* Tm2Ag5In (R-3m, No. 166), no spin: PBE calculated density 10.01 g cm⁻³, DOS at E_F 0.45 per eV per atom
* K2HfSb2 (Ibam): r2SCAN calculated density 4.16 g cm⁻³, atomization energy per atom 3.24 eV per atom
* Li5V3O8 (C2/c, No. 15): r2SCAN+U calculated density 3.83 g cm⁻³, E_compound − E_competing phases 32 meV atom⁻¹
* Eu3Pt7B2 (R-3m, No. 166): PBE calculated density 14.74 g cm⁻³, E_compound − E_competing phases -20 meV atom⁻¹, atomization energy per atom 5.61 eV per atom, DOS at E_F 0.84 per eV per atom
* Rb2Na4Te3 (I4/mmm, No. 139): r2SCAN calculated density 3.33 g cm⁻³, E_compound − E_competing phases 2 meV atom⁻¹, atomization energy per atom 2.58 eV per atom
* K2S2O7 (C2, No. 5): PBE calculated density 2.16 g cm⁻³, E_compound − E_competing phases 11 meV atom⁻¹, atomization energy per atom 4.35 eV per atom [lab value: K2S2O7 (monoclinic, C2/c): density = 2.512 g/cm³]
* PbI2 (P21/c, No. 14): r2SCAN+rVV10 calculated density 6.42 g cm⁻³, E_compound − E_competing phases 25 meV atom⁻¹, atomization energy per atom 2.71 eV per atom [lab value: PbI2 (P-3m1): cohesive energy = 1.97 eV per atom; PbI2 (hexagonal, layered, P-3m1): density = 6.2 g/cm³]
* Zn2SiS4 (I-42m): PBE calculated density 3.20 g cm⁻³, E_compound − E_competing phases 20 meV atom⁻¹, atomization energy per atom 3.46 eV per atom
* Eu2RhSi3 (Pmm2): r2SCAN calculated density 6.37 g cm⁻³, E_compound − E_competing phases 63 meV atom⁻¹, atomization energy per atom 4.72 eV per atom, DOS at E_F 0.75 per eV per atom
* CoO2H (Pa-3): r2SCAN+rVV10 calculated density 5.90 g cm⁻³, atomization energy per atom 4.44 eV per atom [lab value: CoO2H (R-3m): density = 4.72 g/cm³]
* KTaSe3 (Pna21, No. 33): r2SCAN calculated density 5.33 g cm⁻³, atomization energy per atom 4.39 eV per atom
* LuTl2 (I4/mmm, No. 139): r2SCAN calculated density 12.17 g cm⁻³, E_compound − E_competing phases 163 meV atom⁻¹, atomization energy per atom 2.91 eV per atom, DOS at E_F 0.72 per eV per atom
* CsCuZn2Se3 (P42/mmc): r2SCAN+rVV10 calculated density 5.51 g cm⁻³, E_compound − E_competing phases 58 meV atom⁻¹, atomization energy per atom 3.15 eV per atom
* K2CoCl6 (I4/mmm, No. 139): r2SCAN+U+rVV10 calculated density 2.72 g cm⁻³, E_compound − E_competing phases 67 meV atom⁻¹
* ZrCuSiP (P4/nmm): r2SCAN calculated density 5.83 g cm⁻³, E_compound − E_competing phases 18 meV atom⁻¹, atomization energy per atom 5.20 eV per atom, DOS at E_F 0.14 per eV per atom
* Na3NbSe4 (Cmc21, No. 36): PBE calculated density 3.69 g cm⁻³, E_compound − E_competing phases -37 meV atom⁻¹, atomization energy per atom 3.56 eV per atom
* Li5MoAs3 (P-1, No. 2): r2SCAN calculated density 3.62 g cm⁻³, E_compound − E_competing phases 47 meV atom⁻¹, atomization energy per atom 3.10 eV per atom, DOS at E_F 0.19 per eV per atom
* NaHgAuO2 (Cc, No. 9): r2SCAN calculated density 8.90 g cm⁻³, E_compound − E_competing phases 121 meV atom⁻¹, atomization energy per atom 2.76 eV per atom
* Ta2Ni3Si (P63/mmc, No. 194): PBEsol calculated density 12.41 g cm⁻³, DOS at E_F 1.30 per eV per atom
* Ru2FeSn (Fm-3m, No. 225): PBE calculated density 10.37 g cm⁻³, E_compound − E_competing phases 75 meV atom⁻¹, atomization energy per atom 5.39 eV per atom, DOS at E_F 0.53 per eV per atom
* Rb3AsTe3 (P-1, No. 2): r2SCAN+rVV10 calculated density 4.17 g cm⁻³, E_compound − E_competing phases 41 meV atom⁻¹, atomization energy per atom 2.72 eV per atom
* Li6BaSnO6 (R-3m, No. 166): PBE calculated density 4.39 g cm⁻³, E_compound − E_competing phases 16 meV atom⁻¹, atomization energy per atom 4.35 eV per atom
* SrCuSb2 (P4/nmm, No. 129): PBE calculated density 6.15 g cm⁻³, E_compound − E_competing phases 30 meV atom⁻¹, atomization energy per atom 3.13 eV per atom, DOS at E_F 0.50 per eV per atom
* BeCN2 (Cm, No. 8): r2SCAN+rVV10 calculated density 2.23 g cm⁻³, atomization energy per atom 5.84 eV per atom
* Hf2TiVMo2 (P2221, No. 17): PBE calculated density 10.11 g cm⁻³, E_compound − E_competing phases 28 meV atom⁻¹, atomization energy per atom 6.11 eV per atom, DOS at E_F 1.73 per eV per atom
* RaCdBr4 (I41/a, No. 88): r2SCAN+rVV10 calculated density 5.10 g cm⁻³, E_compound − E_competing phases 46 meV atom⁻¹, atomization energy per atom 3.22 eV per atom
* Co2SbO5 (P1, No. 1): r2SCAN+U calculated density 5.22 g cm⁻³, E_compound − E_competing phases 180 meV atom⁻¹
* Mn2PN4 (Fd-3m, No. 227): r2SCAN calculated density 5.40 g cm⁻³, E_compound − E_competing phases 64 meV atom⁻¹, atomization energy per atom 4.66 eV per atom, DOS at E_F 0.31 per eV per atom
* BaPb3 (Pm-3m, No. 221): r2SCAN calculated density 9.45 g cm⁻³, atomization energy per atom 3.09 eV per atom, DOS at E_F 0.22 per eV per atom [lab value: BaPb3 (Mg3In type, R-3m): density = 9.62 g/cm³ (single crystal, X-ray density, single-crystal X-ray diffraction)]
* LiLuGe (P63/mmc, No. 194): r2SCAN calculated density 7.56 g cm⁻³, atomization energy per atom 3.99 eV per atom, DOS at E_F 0.15 per eV per atom
* PaO2Cl (Cmcm, No. 63): r2SCAN+rVV10 calculated density 6.35 g cm⁻³, atomization energy per atom 6.88 eV per atom
* MgMn2SbO6 (P1, No. 1): r2SCAN calculated density 5.35 g cm⁻³, E_compound − E_competing phases 69 meV atom⁻¹, atomization energy per atom 4.83 eV per atom